DFT results

PBEsol predicts that nickel-site manganese (MnNi) (next to 1 Bi, 2 In, 6 Ni and 2 Sb) in BiIn2Ni6Sb (Pmm2) (8.33% Mn-doped) has a density of states within about 0.4 eV of the Fermi level of 0.652 states/eV per atom, a spin polarisation near the Fermi level of -9.34 %, a net spin moment of the cell of 3.25 μB and a largest spin moment on one atom of 2.478 μB.
PBE gives the (001) surface of scheelite-type barium tungsten oxide (12.9 Å thick film) an ionization energy of 6.92 eV.
PBE+D3(BJ) predicts that a sheet of ZrHf2S6 (C2/m) (2L) has an electron affinity of 5.28 eV.
PBE predicts that Ni2GeSi (P21/m) has a lattice constant a of 5.291 Å, a lattice constant b of 3.406 Å, a lattice constant c of 5.764 Å, a density of 6.973 g/cm³, a mean distance to the nearest neighbour of 2.316 Å and a β of the conventional cell of 90.06 °.
PBEsol+D3(BJ) gives LiMgF3 (Cmcm) a mean electron effective mass of 0.61 m_e.
PBEsol gives tellurium-site arsenic (AsTe) in Zn4SSe2Te (Pmm2) (on 1 of 4 sublattice sites) a lattice constant a of 3.988 Å, a lattice constant b of 3.945 Å, a lattice constant c of 11.44 Å, a mean distance from the doped site to its 4 nearest neighbours of 2.407 Å and a change in volume per atom of -1.835 %.
PBE gives a sheet of H2P2ZrO6 an ionization energy of 6.54 eV.
r²SCAN+rVV10 gives a neutral titanium-on-hafnium antisite (TiHf) in TiHfC2 (R-3m) (28 atoms per supercell) a density of states within about 0.4 eV of the Fermi level of 0.137 states/eV per atom.
PBE gives a sheet of Hf2TiSnS8 a calculated band gap of 0.70 eV.
PBE gives the (110) surface of rock-salt lead monoselenide (Fm-3m) (8.8 Å thick film) an electron affinity of 3.56 eV. Experimentally, PbSe (Fm-3m) has an electron affinity of 4.2 eV.
r²SCAN+rVV10 gives yttrium monochloride (R-3m) (remark: doubtful: it includes the strain energy of another functional's geometry) a formation energy of -1.75 eV/atom.
r2SCAN predicts that selenium-site arsenic (AsSe) in hexagonal iron monoselenide (P63/mmc) (25% As-doped) has a density of states within about 0.4 eV of the Fermi level of 0.997 states/eV per atom, a spin polarisation near the Fermi level of -57.04 %, a net spin moment of the cell of 11.36 μB and a largest spin moment on one atom of 3.014 μB.
PBE gives a (0001) film of yttrium (thickness of about 11 Å, with substitution of the outermost Y by La) a work function of 2.34 eV.
PBEsol gives the (11-20) surface of NbNaSe2 (P63/mmc) (5.3 Å thick film) a work function of 4.11 eV.
r2SCAN predicts that the (110) surface of chalcopyrite ZnSiP2 (I-42d) (9.5 Å film) has a mean distance to the nearest neighbour of 2.245 Å, a distance between the film's outermost nuclei of 8.388 Å and a shortest distance between two atoms of 2.131 Å.
PBEsol predicts that the (100) surface of HfSiO (P4/nmm) (6.5 Å thick film) has a calculated band gap of 0.00 eV.